Calculated properties

formula  method  remark  result
H adatom on single-layer 1T-HfSe2  r2SCAN+rVV10  may depend on the cell and k-mesh  distance to the nearest Se atom (at its lowest site) 1.47 Å; height above the clean surface's outermost atom (at its lowest site) 1.33 Å; Bader charge (at its lowest site) 0.00 e; magnitude of its Hirshfeld spin moment (at its lowest site) 0.00 μB
single adatom of Ti on a one-layer-thick WSe2 sheet  r2SCAN+rVV10  -  distance to the nearest Se atom (at the easiest hop's saddle) 2.69 Å; height above the clean surface's outermost atom (at the easiest hop's saddle) 2.12 Å; Bader charge (at the easiest hop's saddle) 0.58 e; magnitude of its Hirshfeld spin moment (at the easiest hop's saddle) 3.05 μB